First-principles data

r2SCAN meta-GGA run on BaPdPtIn₅ intermetallic [Imm2, orthorhombic] finished: field gradient Vzz (Ba) = 9.41 ×10²¹ V/m², field gradient's asymmetry (Ba) = 0.22, quadrupole coupling size (Ba) = 53.7 MHz, highest NQR line (Ba) = 27.1 MHz, field gradient Vzz (Pd) = 1.07 ×10²¹ V/m², field gradient's asymmetry (Pd) = 0.39
r2SCAN meta-GGA run on FrAgGeO₃ [C2/m, monoclinic] finished: field gradient Vzz (Fr) = -12.2 ×10²¹ V/m², field gradient's asymmetry (Fr) = 0.57, field gradient Vzz (Ag) = -22.2 ×10²¹ V/m², field gradient's asymmetry (Ag) = 0.12, field gradient Vzz (Ge) = 12.1 ×10²¹ V/m², field gradient's asymmetry (Ge) = 0.58
r2SCAN meta-GGA run on barium cerium nickel sulfide BaCe₂NiS₅ [I4/mcm, tetragonal] finished: field gradient Vzz (Ba) = -3.40 ×10²¹ V/m², field gradient's asymmetry (Ba) = 0.01, quadrupole coupling size (Ba) = 19.4 MHz, highest NQR line (Ba) = 9.70 MHz, field gradient Vzz (Ni) = 7.90 ×10²¹ V/m², field gradient's asymmetry (Ni) = 0.32
r2SCAN meta-GGA run on MgGa intermetallic [Cmcm, orthorhombic] finished: field gradient Vzz (Mg) = -0.91 ×10²¹ V/m², field gradient's asymmetry (Mg) = 0.11, quadrupole coupling size (Mg) = 4.36 MHz, highest NQR line (Mg) = 1.30 MHz, field gradient Vzz (Ga) = 5.41 ×10²¹ V/m², field gradient's asymmetry (Ga) = 0.17
r2SCAN meta-GGA run on CoRuZnGa intermetallic [I-4m2, tetragonal] finished: field gradient Vzz (Ga) = -2.35 ×10²¹ V/m², field gradient's asymmetry (Ga) = 0.00, quadrupole coupling size (Ga) = 9.73 MHz, highest NQR line (Ga) = 4.87 MHz
r2SCAN meta-GGA run on Sr₄GaSn₃ intermetallic [Pmm2, orthorhombic] finished: field gradient Vzz (Ga) = 2.70 ×10²¹ V/m², field gradient's asymmetry (Ga) = 0.17, quadrupole coupling size (Ga) = 11.2 MHz, highest NQR line (Ga) = 5.62 MHz
r2SCAN+rVV10 run on AgAsSe [Pnma, orthorhombic] finished: field gradient Vzz (Ag) = 3.41 ×10²¹ V/m², field gradient's asymmetry (Ag) = 0.88, field gradient Vzz (As) = -15.1 ×10²¹ V/m², field gradient's asymmetry (As) = 0.22, quadrupole coupling size (As) = 113 MHz, highest NQR line (As) = 57.2 MHz
r2SCAN meta-GGA run on Ca₄Au₅In intermetallic [P4/mmm, tetragonal] finished: field gradient Vzz (In) = -3.34 ×10²¹ V/m², field gradient's asymmetry (In) = 0.00, quadrupole coupling size (In) = 62.3 MHz, highest NQR line (In) = 10.4 MHz
r2SCAN+rVV10 run on potassium palladium telluride KPd₂Te₃ [R-3m, rhombohedral] finished: field gradient Vzz (K) = -0.99 ×10²¹ V/m², field gradient's asymmetry (K) = 0.00, quadrupole coupling size (K) = 1.45 MHz, highest NQR line (K) = 0.724 MHz, field gradient Vzz (Te) = -11.8 ×10²¹ V/m², field gradient's asymmetry (Te) = 0.31
r2SCAN+rVV10 run on CsRbGeCl₄ [I4mm, tetragonal] finished: field gradient Vzz (Cs) = -0.21 ×10²¹ V/m², field gradient's asymmetry (Cs) = 0.00, quadrupole coupling size (Cs) = 0.018 MHz, highest NQR line (Cs) = 0.004 MHz, field gradient Vzz (Rb) = -2.13 ×10²¹ V/m², field gradient's asymmetry (Rb) = 0.00
r2SCAN meta-GGA run on Sc3HfZr2N6 [C2/m] finished: field gradient Vzz (Hf) = -1.49 ×10²¹ V/m², field gradient's asymmetry (Hf) = 0.07, quadrupole coupling size (Hf) = 122 MHz, highest NQR line (Hf) = 26.1 MHz, field gradient Vzz (Zr) = 0.14 ×10²¹ V/m², field gradient's asymmetry (Zr) = 0.14
r2SCAN meta-GGA run on lithium gadolinium copper oxide LiGd₄CuO₈ [Cmmm, orthorhombic] finished: field gradient Vzz (Li) = 0.39 ×10²¹ V/m², field gradient's asymmetry (Li) = 0.01, quadrupole coupling size (Li) = 0.377 MHz, highest NQR line (Li) = 0.188 MHz, field gradient Vzz (Cu) = -9.73 ×10²¹ V/m², field gradient's asymmetry (Cu) = 0.00
r2SCAN meta-GGA run on Ba₂LaZn₂TaO₈ [P4/mmm, tetragonal] finished: field gradient Vzz (Ba) = 1.10 ×10²¹ V/m², field gradient's asymmetry (Ba) = 0.00, quadrupole coupling size (Ba) = 6.26 MHz, highest NQR line (Ba) = 3.13 MHz, field gradient Vzz (La) = -4.67 ×10²¹ V/m², field gradient's asymmetry (La) = 0.00
r2SCAN meta-GGA run on CaSc₂Ga₉ intermetallic [P4/mmm, tetragonal] finished: field gradient Vzz (Ca) = 1.01 ×10²¹ V/m², field gradient's asymmetry (Ca) = 0.00, quadrupole coupling size (Ca) = 0.998 MHz, highest NQR line (Ca) = 0.214 MHz, field gradient Vzz (Sc) = -0.68 ×10²¹ V/m², field gradient's asymmetry (Sc) = 0.00
r2SCAN meta-GGA run on YbNiGa₂ intermetallic [Cmcm, orthorhombic] finished: field gradient Vzz (Ni) = -2.03 ×10²¹ V/m², field gradient's asymmetry (Ni) = 0.14, quadrupole coupling size (Ni) = 7.95 MHz, highest NQR line (Ni) = 3.99 MHz, field gradient Vzz (Ga) = 6.65 ×10²¹ V/m², field gradient's asymmetry (Ga) = 0.20
r2SCAN meta-GGA run on LaCeCu₂O₂Se₂ [P4mm, tetragonal] finished: field gradient Vzz (La) = 7.22 ×10²¹ V/m², field gradient's asymmetry (La) = 0.03, quadrupole coupling size (La) = 36.0 MHz, highest NQR line (La) = 7.71 MHz, field gradient Vzz (Cu) = -0.31 ×10²¹ V/m², field gradient's asymmetry (Cu) = 0.20